{"formula": "Ga3O3(AsO4)", "sg": "R3m", "xc": "HSE06 with spin-orbit coupling", "valley splitting energy at the top of the valence band with the HSE06 hybrid functional [meV]": 0.000, "HSE06 Rashba fraction of the CBM spin texture [%]": 0.00, "Rashba contribution to the spin texture at the valence band edge (HSE06) [%]": 0.00}